Si on C's site near the interface of nitrided SiO2 on the polar faces of 4H-SiC, 3.8 Å into the 4H-SiC from interface 1, the Si face, (0001), of 4H-SiC against nitrided SiO2, at a site bonded to 4 Si by HISS (remark: one site in one model; shallow levels aren't counted) → favoured charge state with the Fermi energy at the 4H-SiC VBM 1 e, q(EF = EC), 4H-SiC 0.00 e